PBEsol run on CuO, Bi incorporated on the Cu sublattice in a sheet, 12.5% Bi doping finished: thickness between the outermost atoms = 1.430 angstrom, mean dopant–neighbour distance over the 4 closest atoms = 2.206 angstrom, relative change in area per atom = 1.637 %
PW91 run on rhombohedral ordered Sn0.25Si0.75C (R3m), Ge incorporated on the Sn sublattice, 1 out of 4 finished: calculated largest gap near E_F = 0.700 eV, calculated energy separation between the highest filled and lowest empty states = 0.700 eV
PBE run on scrutinyite-type SnO2, (001) facet, 7.9 Å thin film (remark: doubtful: it includes the strain energy of another functional's geometry) finished: specific surface energy = 1.34 J/m^2
optB86b-vdW run on thortveitite-type In2Ge2O7 (C2/m), (110) facet, 16.0 Å thin film (remark: doubtful: it includes the strain energy of another functional's geometry) finished: specific surface energy = 1.07 J/m^2
PBE run on cubic Be4CuZn (F-43m) finished: bulk elastic modulus = 125 GPa
HSE06 run on Cd2SnO4, (010)-oriented film, ca. 10 Å thick, outermost cadmium exchanged for magnesium finished: calculated E_gap = 2.83 eV
LDA run on NiAs-type CrSb (P63/mmc), (10-10) surface, 13.7 Å film finished: density of states within about 0.2 eV of the Fermi energy = 0.509 states/eV per atom, spin polarization P close to the Fermi level = 42.21 %, maximum local spin moment = 3.374 μ_B
SevenNet-0+D3(BJ) (machine-learned potential) run on CaPbHfTiO6 (Pm) finished: bulk elastic modulus = 113 GPa
r2SCAN run on tetragonal Hf3Ge2 (P4/mbm) (remark: doubtful: it includes the strain energy of another functional's geometry) finished: ΔE_f = -0.75 eV per atom
GFN1-xTB (tight binding) run on orthorhombic ordered Ge0.3Si0.7 (Imm2), As incorporated on the Si sublattice (site 2 of 4), 7.14% As doping finished: calculated energy separation between the highest filled and lowest empty states = 0.000 eV
HSE06 run on orthorhombic ordered Sn0.5Ge0.5O2 (Cmmm) finished: calculated largest gap near E_F = 2.798 eV, calculated energy separation between the highest filled and lowest empty states = 2.798 eV
r2SCAN run on vacancy-ordered double perovskite Cs2SnI6, (111) facet, 7.0 Å thin film finished: calculated lowest direct band-gap energy E_dir = 0.947 eV
r2SCAN run on In2Ga2PAs3 (R3m), (11-20) surface, 8.2 Å film (remark: doubtful: it includes the strain energy of another functional's geometry) finished: specific surface energy = 0.56 J/m^2
PBEsol run on SiGe (Pmma), neutral Si-on-Ge antisite, 32-atom cell finished: mean outward NN displacement Δr around the defect = -0.039 angstrom, maximum host-atom displacement = 0.040 angstrom
PET-OMat-S+D3(BJ) (machine-learned potential) run on ZrSnS2Se2 (P2/m) finished: G_H = 20.77 GPa, VRH-averaged elastic modulus E = 52.24 GPa, ν (Hill average) = 0.258
MS2 run on CsCl-type CoGa, (110) facet, 6.1 Å thin film (remark: doubtful: it includes the strain energy of another functional's geometry) finished: specific surface energy = 1.93 J/m^2
PBE+D3(BJ) run on WMo3Se8 (P-6m2) finished: unit cell dimension a = 3.276 angstrom, c lattice constant = 25.45 angstrom
PBE run on NiCu2, (010)-oriented film, ca. 7 Å thick, outermost copper exchanged for silver finished: mean distance to the closest neighbouring atom = 2.492 angstrom, thickness between the outermost atoms = 6.035 angstrom, first-neighbor distance from a substitutional site to the film's host atoms = 2.500 angstrom
revPBE run on tetragonal SrCu2Sb2 (P4/nmm), Bi incorporated on the Sb sublattice (5-fold site), 25% Bi doping finished: density of states within about 0.4 eV of the Fermi energy = 0.318 states/eV per atom
PBE run on rhombohedral ordered AlP0.5As0.5 (R3m) finished: unit cell dimension a = 3.971 angstrom, c lattice constant = 19.46 angstrom
rev-vdW-DF2 run on rhombohedral CoBi2Se4 (R-3m) finished: V/N = 24.2 A^3/atom
PBEsol run on tetragonal ordered Ge0.5Si0.5O2 (P-421m), (100) facet, 6.5 Å thin film finished: CBM depth below vacuum = 5.56 eV
r2SCAN run on cubic GeTe (Fm-3m), (100) surface, 18.0 Å film (remark: doubtful: it includes the strain energy of another functional's geometry) finished: specific surface energy = 0.10 J/m^2
PBE run on hexagonal NaAuTe (P63/mmc), (11-20) facet, 9.4 Å thin film finished: calculated E_gap = 1.96 eV